| compound | system | method | remark | ground-state spin multiplicity |
|---|---|---|---|---|
| gaseous NiOI⁺ | rearranged, cation of: iodooxonickel | ωB97M-V//ωB97X-D3(BJ) | spin-contaminated; lacks the spin-orbit correction | 1 |
| gaseous Nb(CH3)3Cl | - | ωB97M-V//ωB97X-D3(BJ) | - | 2 |
| gaseous Ga(AsH3)⁻ | anion of: (arsine)gallium | ωB97M-V//ωB97X-D3(BJ) | - | 3 |
| gaseous TiHF⁺ | cation of: fluorohydridotitanium | ωB97M-V//ωB97X-D3(BJ) | - | 2 |
| gaseous Mo(EtCp)2H⁻ | anion of: bis(ethylcyclopentadienyl)hydridomolybdenum | ωB97M-V//ωB97X-D3(BJ) | - | 1 |
| gaseous CaI⁻ | anion of: calcium monoiodide | ωB97M-V//ωB97X-D3(BJ) | - | 1 |
| gaseous Mn(OH)⁺ | cation of: hydroxomanganese | ωB97M-V//ωB97X-D3(BJ) | - | 6 |
| gaseous RuCl(NH2) | name: amidochlororuthenium | ωB97M-V//ωB97X-D3(BJ) | - | 5 |
| gaseous CoF(NH2)⁺ | cation of: amidofluorocobalt | ωB97M-V//ωB97X-D3(BJ) | a ground state's spin is unsure | 5 |
| gaseous In(dmamp) | dmamp: 1-dimethylamino-2-methyl-2-propoxo | ωB97M-V//PBE0-D3(BJ) | - | 1 |
| gaseous RhH(chd)⁺ | rearranged, cation of: (1,3-cyclohexadiene)hydridorhodium | ωB97M-V//ωB97X-D3(BJ) | - | 2 |
| gaseous Zr(NH2)(NMe2) | name: amido(dimethylamido)zirconium | ωB97M-V//ωB97X-D3(BJ) | a ground state's spin is unsure; spin-contaminated | 1 |
| gaseous MoCl2(NH2)3 | - | ωB97M-V//PBE0-D3(BJ) | - | 2 |
| gaseous Mo(OSi(OSiH3)3)Cl4 | - | ωB97M-V//ωB97X-D3(BJ) | - | 2 |
| gaseous Ca(allyl)⁻ | anion of: (allyl)calcium | ωB97M-V//ωB97X-D3(BJ) | - | 1 |
| gaseous WCl2Br2 | name: dibromodichlorotungsten | ωB97M-V//ωB97X-D3(BJ) | - | 3 |
| gaseous Co(NMe2)⁻ | anion of: (dimethylamido)cobalt | ωB97M-V//ωB97X-D3(BJ) | - | 4 |
| gaseous Pd(OH)2⁻ | anion of: dihydroxopalladium | ωB97M-V//ωB97X-D3(BJ) | - | 2 |
| gaseous Ni(OMe)2⁻ | anion of: dimethoxonickel | ωB97M-V//ωB97X-D3(BJ) | - | 2 |
| gaseous CoF2(OH)⁺ | cation of: difluoro(hydroxo)cobalt | ωB97M-V//ωB97X-D3(BJ) | a ground state's spin is unsure | 6 |
| gaseous WCpH2⁻ | anion of: (cyclopentadienyl)dihydridotungsten | ωB97M-V//ωB97X-D3(BJ) | - | 3 |
| gaseous Hf(CH3O)3(HCHO) | - | ωB97M-V//ωB97X-D3(BJ) | - | 2 |
| gaseous W(CO)4(PH3)⁻ | anion of: tetracarbonyl(phosphine)tungsten | ωB97M-V//ωB97X-D3(BJ) | - | 2 |
| gaseous ReMe4⁻ | anion of: tetramethylrhenium | ωB97M-V//ωB97X-D3(BJ) | - | 1 |
| gaseous RuI2(CO)4 | name: tetracarbonyldiiodoruthenium | ωB97M-V//ωB97X-D3(BJ) | - | 1 |
| gaseous IrF3(OH) | name: trifluoro(hydroxo)iridium | ωB97M-V//ωB97X-D3(BJ) | - | 4 |
| gaseous WClBr4⁺ | cation of: tetrabromochlorotungsten | ωB97M-V//ωB97X-D3(BJ) | - | 1 |
| gaseous Ga(allyl)Me⁺ | cation of: (allyl)(methyl)gallium | ωB97M-V//ωB97X-D3(BJ) | - | 1 |
| gaseous SeH⁺ | cation of: selenium monohydride | ωB97M-V//ωB97X-D3(BJ) | - | 3 |
| gaseous Ru(CO)(PMe3) | name: carbonyl(trimethylphosphine)ruthenium | ωB97M-V//ωB97X-D3(BJ) | a ground state's spin is unsure | 1 |
| gaseous Cu(hfac) | hfac: hexafluoroacetylacetonato | ωB97M-V//PBE0-D3(BJ) | - | 1 |
| gaseous FeBr2(CO)4⁻ | anion of: dibromotetracarbonyliron | ωB97M-V//ωB97X-D3(BJ) | - | 2 |